Calculated properties

transition-state theory on optB88-vdW//r2SCAN+rVV10 run on OH-terminated amorphous TiO2 (4.1 OH nm⁻²), reaction O-H* + MoCl5 → O-MoCl4* + HCl at a full inhibitor layer of butylphosphonic acid (bound by BuPO3H2 + OH* → PC4H10O3* + H2O; 3.4 per nm²), lateral cell area 1.46 nm², under 10 Pa of gas (remark: not checked against measurements; from a constrained structure, not a true saddle; one patch of a glass that a learned potential made; the final products' energy is unknown; with estimated vibrations) finished: log10 of the net rate per site in s⁻¹, ignoring competing reactions (250 °C) = -21.1, log10 of the net rate per site in s⁻¹, ignoring competing reactions (400 °C) = -16.7, log10 of the net rate per site in s⁻¹, ignoring competing reactions (550 °C) = -13.9
transition-state theory on ωB97M-V//r2SCAN+rVV10 run on OH-terminated amorphous SiO2 (4.1 OH nm⁻²), reaction Ru(tmm)(CO)3 → Ru(tmm)(CO)2* + CO (Ru(tmm)(CO)3 = tricarbonyl(trimethylenemethane)ruthenium) at a full inhibitor layer of pivalic acid (bound by tBuCOOH + OH* → C5H9O2* + H2O; 2.8 per nm²), lateral cell area 1.45 nm², under 10 Pa of gas (remark: not checked against measurements; one patch of a glass that a learned potential made; the slab has a lower form; with estimated vibrations) finished: log10 of the net rate per site in s⁻¹, ignoring competing reactions (150 °C) = -20.8, log10 of the net rate per site in s⁻¹, ignoring competing reactions (250 °C) = -17.2, log10 of the net rate per site in s⁻¹, ignoring competing reactions (350 °C) = -14.7
transition-state theory on optB88-vdW//r2SCAN+rVV10 run on clean Ru(0001), reaction TiCl4 → TiCl4* (between the inhibitors) at a full inhibitor layer of bis(dimethylamino)dimethylsilane (bound by SiMe2(NMe2)2 → SiC6H17N2* + ½ H2; 1.9 per nm²), lateral cell area 1.57 nm², under 10 Pa of gas (remark: not checked against measurements; from a constrained structure, not a true saddle; other bonds change too; the adsorbed precursor is ionized, so this holds only at about one per cell; the inhibitors move aside, over an unknown barrier; the top may be a constrained point on the way into the layer; with estimated vibrations) finished: log10 of the net rate per site in s⁻¹, ignoring competing reactions (150 °C) = 4.3, log10 of the net rate per site in s⁻¹, ignoring competing reactions (250 °C) = 4.2, log10 of the net rate per site in s⁻¹, ignoring competing reactions (350 °C) = 3.1
transition-state theory on r2SCAN+rVV10 run on amorphous Al2O3 with 7.2 OH per nm², reaction O-H* + HfCl4 → O-HfCl3* + HCl, 1.11 nm² cell, gas at 10 Pa (remark: this method missed its lab check on sticking probabilities; includes a surface proton's move; one patch of a glass that a learned potential made; other bonds change too; the saddle may be that of another motion; the slab has a lower form) finished: log10 of the net rate per site in s⁻¹, ignoring competing reactions (150 °C) = 3.6, log10 of the net rate per site in s⁻¹, ignoring competing reactions (250 °C) = 4.1, log10 of the net rate per site in s⁻¹, ignoring competing reactions (350 °C) = 4.1, log10 of the net rate per site in s⁻¹, ignoring competing reactions (450 °C) = 4.0
transition-state theory on rev-vdW-DF2//r2SCAN+rVV10 run on H-terminated Si(100)-(2×1), one H per surface dimer atom, reaction Si-H* + Mo(NMe2)4 → Si-Mo(NMe2)3* + HNMe2 (Mo(NMe2)4 = tetrakis(dimethylamido)molybdenum), lateral cell area 1.18 nm², under 10 Pa of gas (remark: this method missed its lab check on sticking probabilities; a higher saddle may lie on the way; an electron probably moves on adsorption) finished: log10 of the net rate per site in s⁻¹, ignoring competing reactions (150 °C) = -1.9, log10 of the net rate per site in s⁻¹, ignoring competing reactions (250 °C) = -1.8, log10 of the net rate per site in s⁻¹, ignoring competing reactions (350 °C) = -1.6, log10 of the net rate per site in s⁻¹, ignoring competing reactions (450 °C) = -1.5
transition-state theory on r2SCAN+rVV10 run on amorphous Si3N4 with 4.3 NH2 and 4.3 NH per nm², carrying the product of Ru(dmbd)(CO)3 → Ru(dmbd)(CO)2* + CO, reaction Ru(dmbd)(CO)2* + H2 → Ru(dmbd)(CO)(H2)* + CO (with the co-reactant's H-H bond parted), lateral cell area 1.16 nm², under 10 Pa of gas (remark: not checked against measurements; its edge-sharing tetrahedra may be unusually reactive; one patch of a glass that a learned potential made; the ligand could probably leave far faster unaided; the slab has a lower form; with estimated vibrations) finished: log10 of the net rate per site in s⁻¹, ignoring competing reactions (150 °C) = -22.5, log10 of the net rate per site in s⁻¹, ignoring competing reactions (250 °C) = -17.7, log10 of the net rate per site in s⁻¹, ignoring competing reactions (350 °C) = -14.4, log10 of the net rate per site in s⁻¹, ignoring competing reactions (450 °C) = -12.1
transition-state theory on optB88-vdW//r2SCAN+rVV10 run on OH-terminated amorphous HfO2 (6.7 OH nm⁻²), reaction PhSH → SPh* + H* (by S-H scission; PhSH = benzenethiol), lateral cell area 1.19 nm², under 10 Pa of gas (remark: r2SCAN+rVV10 missed its lab check on sticking probabilities; one patch of a glass that a learned potential made; the product can fall back, so it assumes a further step that takes 1 s; with estimated vibrations) finished: log10 of the net rate per site in s⁻¹, ignoring competing reactions (150 °C) = -2.3, log10 of the net rate per site in s⁻¹, ignoring competing reactions (250 °C) = -4.5, log10 of the net rate per site in s⁻¹, ignoring competing reactions (350 °C) = -6.0, log10 of the net rate per site in s⁻¹, ignoring competing reactions (450 °C) = -7.1
transition-state theory on optB88-vdW//r2SCAN+rVV10 run on clean Cu(111), reaction Hf(NMe2)4 → C8H23HfN4* + H* (by C-H scission; Hf(NMe2)4 = tetrakis(dimethylamido)hafnium) at a full inhibitor layer of butylphosphonic acid (bound by BuPO3H2 → PC4H10O3* + ½ H2; 5.4 per nm²), less one molecule per cell,, lateral cell area 1.48 nm², under 10 Pa of gas (remark: not checked against measurements; a surface atom is drawn up, over an unknown barrier; from a constrained structure, not a true saddle; the final products' energy is unknown; the inhibitors move aside, over an unknown barrier; the reference layer relaxed to a lower form; with estimated vibrations) finished: log10 of the net rate per site in s⁻¹, ignoring competing reactions (150 °C) = -31.1, log10 of the net rate per site in s⁻¹, ignoring competing reactions (250 °C) = -26.2, log10 of the net rate per site in s⁻¹, ignoring competing reactions (350 °C) = -22.8